1. Mo2GaC (P-6m2), +1.5% shear strain between [1-100] and [11-20]: r²SCAN (remark: doubtful: the average over energy may be far from the value at the Fermi level itself, and can even change the other way) density of states within about 0.2 eV of the Fermi level 0.549 states/eV per atom
2. Co1 Ni3 Se4 (P-43m), (110) biaxial strain, ε_∥ = -1.5%, ε_⊥ = 0: HSE06 (remark: doubtful) theoretical band gap 0.0 eV
3. Ba1 Sn2 Te3 (P-3m1), 17% unlike-species pairs, P3m1 ordering: r²SCAN volume 36 Å³ per atom
4. Ir1 Li1 Sn1 Zr1 (P4/nmm): PBEsol density of states within about 0.4 eV of the Fermi level 0.540 states/eV per atom, energy relative to the F-43m order 342.3 meV/atom
5. Ag (Im-3m), +3.6% uniaxial strain along [001]: PBEsol (remark: doubtful) energy relative to the unstrained cell -5.509 meV/atom
6. InGaMgS4 (R3m): SevenNet-l3i5 (machine-learned potential) volume 22 Å³ per atom
7. Co6 Mn1 Pt5 (Cmmm): PET-OMat-S (machine-learned potential) volume 12 Å³ per atom
8. Bi2 O5 S1 (P1): LC-ωPBE theoretical band gap 8.2 eV